DFT results

formula & system & method & remark & result \\
\hline
a Si dangling bond (backed by two O and one Si) near the interface of SiO2 on Si(001) (model 2) & 0.9 Å into the amorphous SiO2 from interface 1, total charge 0, reaction: Si• + HF → Si-F + H & RPBE + transition-state theory with a kT/h prefactor & one path at one site in one model; a route with other bond changes is lower; the released atom ends up bonded, not free; an end point may not be fully relaxed; more than one step, with one saddle converged; not checked against measurements & log10 of the zero-point-corrected forward rate per second (at 125 °C) 4.5; log10 of the zero-point-corrected forward rate per second (at 400 °C) 8.1 \\
the gas-phase dissociation SnH3(OiPr) → SnH2(OiPr) + H & - & r2SCAN-D4//ωB97X-D3(BJ) & not checked against measurements & bond dissociation energy at 0 K 2.97 eV \\
baddeleyite-type hafnium oxide & Vac_{O}, charge +1, spin 1/2, on the O site with 3 Hf at a mean 2.08 Å, about C1 symmetry, nucleus: Hf with 6 O at 2.03 to 2.17 Å, 4.1 Å from the atom with the most spin & HSE06 & hardly checked against measurements for such a metal; the orbital term is left out, and may be large; the isotropic part lacks core polarization & isotropic ¹⁷⁷Hf hyperfine coupling a 105 MHz; axial ¹⁷⁷Hf hyperfine coupling b (A∥ = a + 2b) 8.79 MHz \\
the gas-phase dissociation phenol → C6H5O (SMILES Oc1[c]cccc1) + H & - & CCSD(T)//ωB97X-D3(BJ) & not checked against measurements & bond dissociation energy at 0 K 4.82 eV \\